Calculated properties

formula	system	theory	remark	result
the gas-phase dissociative electron attachment e⁻ + MgH(vinyl) → MgH + C2H3⁻	-	PBE0-D3(BJ)//ωB97X-D3(BJ)	not checked against measurements	thermochemical threshold E$_{th}$(0 K) 2.36 eV
hydroxylated α-Al2O3(0001), with 15.3 bridging OH per nm²	reaction O-H* + (O)2MoF4* → (O)3MoF3* + HF (later ligand exchange; following O-H* + MoF6 → O-MoF5* + HF and then O-H* + O-MoF5* → (O)2MoF4* + HF; the grafted Mo is bonded to two O and one OH of the surface), 1.37 nm² cell	ωB97M-V//r²SCAN+rVV10	r2SCAN+rVV10 missed its lab check on barriers	E$_a$ 0.91 eV; reverse activation barrier measured from the adsorbed final state 0.55 eV; overall kinetic barrier for reaction and desorption (largest cumulative climb between any state and a later one) 0.94 eV
amorphous InGaZnO4 (cooled at 270 K/ps)	Zn atom (bonded to 4 O; 3.87 Å from the defect) at an O vacancy (charge 0; the missing O was bonded to 1 In, 2 Ga and 1 Zn; nearest metals In at 1.2 Å, Ga at 1.7 Å, Ga at 2.3 Å, Zn at 2.6 Å and In at 3.6 Å)	HSE06 on r²SCAN geometries	such values missed their lab check; a learned potential made the glass	⁶⁷Zn NMR quadrupolar coupling parameter C_Q 30.8 MHz
gaseous TaFCl2	name: dichlorofluorotantalum	ωB97M-V//ωB97X-D3(BJ)	a ground state's spin is unsure; spin-contaminated	ground-state spin multiplicity (2S + 1) 1